r²SCAN predicts that N on O's site in amorphous In-Ga-Zn oxide (In:Ga:Zn = 1:2:1) (charge +1, as N bonded to an O, with O bonded to Ga at 1.88 Å, Zn at 2.08 Å, and N bonded to Zn at 1.96 Å, Ga at 1.96 Å, In at 2.38 Å) (remark: a learned potential made the glass) has a O-N bond length of 1.545 Å, a highest harmonic wavenumber of the defect's atoms, with the host held of 751 cm-1, a Bader charge of that O of -0.94 e and a Bader charge of that N of -0.88 e. r²SCAN predicts that O-site N in amorphous Ga-Zn mixed oxide ([Ga]:[Zn] = 2:1) (charge +1, as N bonded to an O, with O bonded to Ga at 1.86 Å, Ga at 2.26 Å, and N bonded to Ga at 1.88 Å, Ga at 1.89 Å, Zn at 2.16 Å) (remark: a learned potential made the glass) has a O-N bond length of 1.539 Å, a highest harmonic wavenumber of the defect's atoms, with the host held of 792 cm-1, a Bader charge of that O of -0.89 e and a Bader charge of that N of -0.90 e. r²SCAN gives the O-site N dopant in amorphous InGaZnO (In/Ga/Zn = 2/2/1) (charge +1, as N bonded to an O, with O bonded to Zn at 2.11 Å, In at 2.15 Å, Zn at 2.28 Å, and N bonded to Zn at 1.96 Å, Ga at 1.99 Å, In at 2.13 Å) (remark: a learned potential made the glass) a O-N bond length of 1.513 Å, a highest harmonic wavenumber of the defect's atoms, with the host held of 805 cm-1, a Bader charge of that O of -0.89 e and a Bader charge of that N of -0.88 e. r²SCAN predicts that N on O's site in amorphous In-Zn oxide (In:Zn = 2:1) (charge +1, as N bonded to an O, with O bonded to In at 2.08 Å, In at 2.11 Å, and N bonded to Zn at 2.01 Å, Zn at 2.07 Å, In at 2.16 Å) (remark: a learned potential made the glass) has a O-N bond length of 1.517 Å, a highest harmonic wavenumber of the defect's atoms, with the host held of 767 cm-1, a Bader charge of that O of -0.91 e and a Bader charge of that N of -0.84 e. r²SCAN predicts that the O-site N dopant in amorphous InGaZnO (In/Ga/Zn = 1/1/2) (charge +1, as N bonded to an O, with O bonded to Zn at 2.11 Å, In at 2.13 Å, Zn at 2.50 Å, and N bonded to Zn at 1.92 Å, Zn at 1.99 Å, In at 2.19 Å) (remark: a learned potential made the glass) has a O-N bond length of 1.510 Å, a highest harmonic wavenumber of the defect's atoms, with the host held of 785 cm-1, a Bader charge of that O of -0.88 e and a Bader charge of that N of -0.86 e. r²SCAN gives O-site N in amorphous In-Zn mixed oxide ([In]:[Zn] = 1:2) (charge +1, as N bonded to an O, with O bonded to Zn at 2.13 Å, In at 2.21 Å, and N bonded to Zn at 1.92 Å, In at 2.08 Å, In at 2.13 Å) (remark: a learned potential made the glass) a O-N bond length of 1.478 Å, a highest harmonic wavenumber of the defect's atoms, with the host held of 813 cm-1, a Bader charge of that O of -0.84 e and a Bader charge of that N of -0.85 e. r²SCAN gives O-site N in amorphous In-Zn mixed oxide ([In]:[Zn] = 1:3) (charge +1, as N bonded to an O, with O bonded to Zn at 1.97 Å, Zn at 2.01 Å, and N bonded to Zn at 1.91 Å, Zn at 1.96 Å, In at 2.18 Å) (remark: a learned potential made the glass) a O-N bond length of 1.487 Å, a highest harmonic wavenumber of the defect's atoms, with the host held of 828 cm-1, a Bader charge of that O of -0.87 e and a Bader charge of that N of -0.85 e. r²SCAN gives the O-site N dopant in amorphous InGaZnO (In/Ga/Zn = 1/4/1) (charge +1, as N bonded to an O, with O bonded to Ga at 1.89 Å, Zn at 1.98 Å, and N bonded to Ga at 1.97 Å, Ga at 2.17 Å, In at 2.27 Å) (remark: a learned potential made the glass) a O-N bond length of 1.536 Å, a highest harmonic wavenumber of the defect's atoms, with the host held of 731 cm-1, a Bader charge of that O of -0.91 e and a Bader charge of that N of -0.88 e. r²SCAN gives N on O's site in amorphous In-Ga-Zn oxide (In:Ga:Zn = 3:2:1) (charge +1, as N bonded to an O, with O bonded to Ga at 1.90 Å, In at 2.37 Å, and N bonded to Ga at 1.93 Å, Zn at 1.94 Å, In at 2.28 Å) (remark: a learned potential made the glass) a O-N bond length of 1.508 Å, a highest harmonic wavenumber of the defect's atoms, with the host held of 804 cm-1, a Bader charge of that O of -0.90 e and a Bader charge of that N of -0.87 e. r²SCAN gives the O-site N dopant in amorphous InGaZnO (In/Ga/Zn = 3/1/2) (charge +1, as N bonded to an O, with O bonded to Zn at 1.93 Å, and N bonded to In at 2.09 Å, In at 2.15 Å, In at 2.29 Å) (remark: a learned potential made the glass) a O-N bond length of 1.470 Å, a highest harmonic wavenumber of the defect's atoms, with the host held of 817 cm-1, a Bader charge of that O of -0.79 e and a Bader charge of that N of -0.84 e. r²SCAN gives the O-site N dopant in amorphous InGaZnO (In/Ga/Zn = 1/3/2) (charge +1, as N bonded to an O, with O bonded to Ga at 1.96 Å, In at 2.19 Å, and N bonded to Ga at 1.92 Å, Ga at 1.93 Å, Zn at 1.95 Å) (remark: a learned potential made the glass) a O-N bond length of 1.498 Å, a highest harmonic wavenumber of the defect's atoms, with the host held of 838 cm-1, a Bader charge of that O of -0.90 e and a Bader charge of that N of -0.94 e. r²SCAN gives N on O's site in amorphous In-Zn oxide (In:Zn = 1:1) (charge +1, as N bonded to an O, with O bonded to In at 2.11 Å, In at 2.25 Å, In at 2.36 Å, Zn at 2.45 Å, and N bonded to Zn at 1.91 Å, Zn at 1.93 Å, Zn at 1.95 Å) (remark: a learned potential made the glass) a O-N bond length of 1.549 Å, a highest harmonic wavenumber of the defect's atoms, with the host held of 717 cm-1, a Bader charge of that O of -0.92 e and a Bader charge of that N of -0.87 e. r²SCAN predicts that N on O's site in amorphous InGaZnO4 (cooled at 3 K/ps) (charge +1, as N bonded to an O, with O bonded to Ga at 1.93 Å, and N bonded to Ga at 1.96 Å, Zn at 1.97 Å, In at 2.14 Å) (remark: a learned potential made the glass) has a O-N bond length of 1.509 Å, a highest harmonic wavenumber of the defect's atoms, with the host held of 776 cm-1, a Bader charge of that O of -0.85 e and a Bader charge of that N of -0.88 e. r²SCAN gives the O-site N dopant in amorphous InGaZnO (In/Ga/Zn = 2/1/3) (charge +1, as N bonded to an O, with O bonded to Zn at 2.05 Å, In at 2.11 Å, In at 2.58 Å, and N bonded to Zn at 1.98 Å, In at 2.09 Å, In at 2.27 Å) (remark: a learned potential made the glass) a O-N bond length of 1.575 Å, a highest harmonic wavenumber of the defect's atoms, with the host held of 684 cm-1, a Bader charge of that O of -0.92 e and a Bader charge of that N of -0.88 e. r²SCAN gives O-site N in amorphous In-Ga mixed oxide ([In]:[Ga] = 1:1) (charge +1, as N bonded to an O, with O bonded to In at 2.14 Å, In at 2.15 Å, In at 2.60 Å, and N bonded to Ga at 1.92 Å, In at 2.13 Å, In at 2.22 Å) (remark: a learned potential made the glass; the holes would rather be in the valence band) a O-N bond length of 1.558 Å, a highest harmonic wavenumber of the defect's atoms, with the host held of 785 cm-1, a Bader charge of that O of -0.90 e and a Bader charge of that N of -0.94 e.